DFT results

crystal  symmetry  method  remark  volume [A^3/atom]
Cd5S4Te  P3m1  GGA-PBEsol  doubtful: two programs disagree under PBEsol  26.4
Ag2LaMg2  I4/mmm  r²SCAN  -  23.9